Calculations on single Si atom on free-standing 1L h-BN with a single B vacancy rimmed by 3 substitutional O atoms with transition-state theory on rev-vdW-DF2 on r²SCAN+rVV10 geometries (remark: not checked against measurements; bonds of the sheet break open; the atom probably desorbs more easily than it passes; rough, by a factor of ten or more; no tunnelling) yield a log10 of the rate of crossing the barrier through the sheet in s⁻¹ (from where it lands, 25 °C) of -22.1 and a log10 of the rate of crossing the barrier through the sheet in s⁻¹ (from where it lands, 400 °C) of -2.8. Calculations on the reaction O-Co(iPr-amd)* + N2H4 → O-Co(NHNH2)* + HiPr-amd (co-reactant's ligand exchange; following O-H* + Co(iPr-amd)2 → O-Co(iPr-amd)* + HiPr-amd; the grafted Co is bonded to one O and one OH of the surface; iPr-amd = N,N'-diisopropylacetamidinato) on α-cristobalite SiO2(101) surface with a single-silanol density of 4.9 nm⁻² (1.63 nm² supercell) with transition-state theory on r²SCAN+rVV10 (remark: this method missed its lab check on barriers; the products lie above the transition state; the reference surface isn't in its lowest form; the reference surface relaxed to a lower form) yield a log10 of the rate constant of crossing the barrier in s⁻¹ (from the adsorbed state, 100 °C) of 9.1, a log10 of the rate constant of crossing the barrier in s⁻¹ (from the adsorbed state, 200 °C) of 9.8, a log10 of the rate constant of crossing the barrier in s⁻¹ (from the adsorbed state, 300 °C) of 10.3 and a log10 of the rate constant of crossing the barrier in s⁻¹ (from the adsorbed state, 400 °C) of 10.7. With HSE06, we obtain for N on P's site next to a vacancy of P in zinc-blende GaP in F-43m (charge 0, spin 1/2, about C1 symmetry, nucleus: P with 4 Ga at 2.35 to 2.38 Å, 6.16 Å from the atom with the most spin) (remark: this charge is never the stable one) a net spin on the atom (in its Voronoi cell) of 0.025 electrons, a net s spin on the atom (in its PAW sphere) of 0.003 electrons, a net p spin on the atom (in its PAW sphere) of 0.011 electrons and a net d spin on the atom (in its PAW sphere) of 0.001 electrons. With PBEsol on HSE06 geometries, we obtain for an Ag-on-Zn substitution paired with a Zn vacancy defect in ZnO (charge -2, spin 1/2, about Cs symmetry, nucleus: O with 4 Zn at 1.95 to 1.98 Å, 4.75 Å from the atom with the most spin, mean of 2 alike) (remark: rough, as it's sensitive to the k-mesh) an isotropic ¹⁷O hyperfine coupling a of -0.59 MHz and an axial ¹⁷O hyperfine coupling b (A∥ = a + 2b) of -1.80 MHz. With HSE06 on r²SCAN geometries, we obtain for an In atom (bonded to 6 O; 3.81 Å from the defect) at an O vacancy (charge 0; the missing O was bonded to 2 In and 1 Ga; nearest metals Ga at 1.6 Å, In at 1.9 Å, In at 2.6 Å, Ga at 3.1 Å and In at 3.6 Å) in amorphous indium gallium oxide with an atomic In:Ga ratio of 2:1 (remark: such values missed their lab check, which had only other elements; a learned potential made the glass; the sign means little, as η is near 1) a quadrupole coupling C_Q of ¹¹⁵In of 255 MHz. With HSE06 on r²SCAN+rVV10 geometries, we obtain for monoclinic (P21/c) ZrO2 with S on 6.25% of the anion sites (no external stress, supercell composition Zr32O60S4) (remark: not checked against measurements) a computed band gap (counting any defect levels) of 3.4 eV. Calculations on the surface reaction Ru(dmbd)(CO)3* -> Ru(CH3C(CH2)C(CH2)CH2)(CO)3* + H* over the (10-15) facet of Ru precovered with 5.9 NH per nm² (1.69 nm² cell, dmbd: 2,3-dimethylbutadiene) with harmonic transition-state theory on RPBE//rev-vdW-DF2 (remark: the layer rearranges into a higher form than its reference, and a lower one may exist; an adsorbed state may be short-lived; the barrier may be far too high, as the path may not begin at the reactant's lowest pose; the search may have missed a lower arrangement of the layer; may be too fast, as any rise to the separated fragments isn't counted; further bonds break past the saddle) yield a log10 of the forward rate constant in s⁻¹ (200 °C) of 8.5, a log10 of the forward rate constant in s⁻¹ (300 °C) of 9.2 and a log10 of the forward rate constant in s⁻¹ (400 °C) of 9.7. With rev-vdW-DF2//r²SCAN+rVV10, we obtain for the ligand transfer F* + Si(CH3)4 → CH3* + SiF(CH3)3, which hands CH3 to a top Y atom (originally bonded to 8 F) on YF3 surface with (010) orientation (1.66 nm² supercell) (remark: r2SCAN+rVV10 missed its lab check on barriers) an activation barrier (from the adsorbed state) of 2.26 eV, a transition-state energy (relative to the separated reactants) of 1.96 eV, a reverse barrier (from the adsorbed products) of 1.26 eV and an overall barrier (largest rise from any state to a later one, desorption included) of 2.26 eV. Calculations on an O-on-As substitution paired with a Si-on-Ga substitution in GaAs (charge +1, spin 1/2, about C1 symmetry, nucleus: As with 4 Ga at 2.44 to 2.45 Å, 2.45 Å from the atom with the most spin) with DD-PBE0 on HSE06 geometries (remark: this charge is never the stable one) yield a quadrupole coupling eQVzz/h of ⁷⁵As of 22.4 MHz and a net spin on the atom (in its Voronoi cell) of 0.064 electrons. Calculations on the etch step O3(g) → O (on 1 S) + O2 (near the surface, with no covalent bond to it) (O3 breaking its O-O bond) on single-layer MoS2 (1.40 nm² supercell) with transition-state theory on HSE06-D3(BJ)//r²SCAN+rVV10 (remark: not checked against measurements; a spin crossing wasn't calculated) yield a log10 of the rate of crossing the barrier in s⁻¹ (from the gas at 1 Torr, per free site, 25 °C) of -9.6, a log10 of the rate of crossing the barrier in s⁻¹ (from the gas at 1 Torr, per free site, 250 °C) of -4.2 and a log10 of the rate of crossing the barrier in s⁻¹ (from the gas at 1 Torr, per free site, 600 °C) of -1.1. With r²SCAN with HSE06 band edges, we obtain for a C-on-Al substitution in Al8SbAs7 in No. 216 (ordered-alloy host, Wyckoff position 16e, coordinated by 3 As and 1 Sb (mean bond length 2.49 Å), elemental reservoirs) (remark: not checked against measurements) a formation energy with Fermi level in mid gap of 4.80 eV and a most stable charge with Fermi level in mid gap of 1 e. With ωB97M-V//ωB97X-D3(BJ), we obtain for RhH(CO)4 + HBr → RhBr(CO)4 + H2 (gas-phase protonolysis) (remark: this method missed its lab check on transition metals' reaction enthalpies) a reaction enthalpy at 298 K of -17.4 kJ/mol, a Gibbs energy of reaction at 100 °C and 1 bar of -8.0 kJ/mol, a Gibbs energy of reaction at 200 °C and 1 bar of -5.5 kJ/mol, a Gibbs energy of reaction at 300 °C and 1 bar of -3.1 kJ/mol and a Gibbs energy of reaction at 400 °C and 1 bar of -0.8 kJ/mol.